DFT results

Measurements on Cu (Fm-3m) find a mean surface energy of 1.65 J/m². We ran PET-MAD-S 1.6 (machine-learned potential) on the fcc copper (111) surface (10.3 Å thick) and found that its surface energy per unit area is 1.59 J/m².
We ran PBE on the (10-10) surface of WN (P63mc) (5.1 Å film) and found that its surface energy per unit area is 1.03 J/m².
When the SrAgSeF (100) surface (P4/nmm, #129) (6.3 Å thick) is calculated with PBE, the surface energy per unit area is 0.62 J/m².
We ran RPBE+D3 on the Ga3PAs2 (010) surface (Imm2, #44) (5.9 Å thick) and found that its surface energy per unit area is 0.79 J/m².
When the rhombohedral antimony (11-20) surface (R-3m, #166) (6.6 Å thick) is calculated with revPBE+D3(BJ) (remark: doubtful: it includes the strain energy of another functional's geometry), the surface energy per unit area is 0.84 J/m².
We ran PBEsol on the Ce2NiSi3 (11-20) surface (P-6m2, #187) (4.0 Å thick) and found that its surface energy per unit area is 1.63 J/m².
When the Nb3CN2 (001) surface (Immm, #71) (18.8 Å thick) is calculated with PBEsol, the surface energy per unit area is 2.11 J/m².
When the 2H-aluminum phosphide (10-10) surface (16.7 Å thick) is calculated with BLYP (remark: doubtful: it includes the strain energy of another functional's geometry), the surface energy per unit area is 0.69 J/m².